r²SCAN predicts that ordered W₀.₅Mo₀.₅N [Pmm2, no. 25] (-2% uniaxial strain along [100]) has a longest distance from N to its first shell of neighbours of 2.241 Å and a mean transverse strain of 0.447 %. r2SCAN+rVV10 gives AuIn₄ [I4/mmm, no. 139] a density of states within about 0.2 eV of the Fermi level of 0.390 states/eV per atom. PW91 predicts that La₂TiFeO₆ [P4/mmm, no. 123] has a computed band gap of 0.00 eV. GGA-PBEsol predicts that Ca₂NCl [R-3m, no. 166] (-3% uniaxial strain along [0001]) has a lowest optical phonon at the zone centre (negative if imaginary) of 146.3 cm⁻¹ and a mean electronic relative permittivity of 4.820. GGA-PBEsol predicts that ordered AlP₀.₆As₀.₄ [Cm, no. 8] has a density of 2.930 g/cm³, a mean distance to the nearest neighbour of 2.385 Å, a lattice constant a of 13.02 Å, a lattice constant b of 3.930 Å, a lattice constant c of 9.616 Å and a β of the conventional cell of 119.5 °. PET-OMat-S (machine-learned potential) predicts that BaNbPt₄ [F-43m, no. 216] has a volume of 19.6 Å³ per atom. PBE+D3(BJ) predicts that W2O3S3 [Cmm2] (+0.5% uniaxial strain along [010]) has a lattice constant a of 7.202 Å, a lattice constant b of 9.128 Å, a lattice constant c of 5.421 Å, a density of 4.770 g/cm³, a mean distance to the nearest neighbour of 1.987 Å and a shortest distance from W to its first shell of neighbours of 1.710 Å. GGA-PBEsol gives TaIr₃ [Pm-3m, no. 221] (on the lattice of HfIr3) a lowest optical phonon at the zone centre (negative if imaginary) of 117.7 cm⁻¹.